ordered Sn$_{0.5}$Ge$_{0.5}$O$_{2}$ [Cmmm], uniaxial ε_[010] = +2.4%, ε$_{⊥}$ = 0 by PBE+D3 -> energy relative to the unstrained cell 7.154 meV/atom, uniaxial stress, positive in tension 8.186 GPa
Sc$_{2}$InN$_{3}$ [C2/c] by DFT (PBEsol) -> volume 11.6 Å³ per atom
GaAlB$_{2}$N$_{4}$ [Pmm2] by PBE0@PBE -> theoretical smallest direct gap 4.962 eV
InGaO3 [R-3], at 16 GPa by DFT-LDA -> theoretical smallest direct gap 2.461 eV [experimental value: InGaO3 (β-Ga2O3 type, C2/m) at ambient pressure: band gap = 3.3 eV (approximate)]
InBPAs [P3m1] by RPBE -> density of states within about 0.2 eV of the Fermi level 0.050 states/eV per atom
Al$_{3}$S$_{4}$ [Fd-3m] by PET-MAD-S 1.6 (machine-learned potential) -> longitudinal speed of sound in a polycrystal 6.896 km/s, transverse speed of sound in a polycrystal 3.596 km/s, elastic Debye temperature 455.4 K
HfZrTi2O8 [C2/m] by LAK -> theoretical band gap 2.59 eV
TiSnTe$_{4}$, two-dimensional structure by DFT (PBE) -> density of states within about 0.2 eV of the Fermi level 0.457 states/eV per atom